Calculated properties

Si: the Si(001) surface with 1 N and 3 H added, structure 708f50 by PBEsol → energy from the start 0.66 eV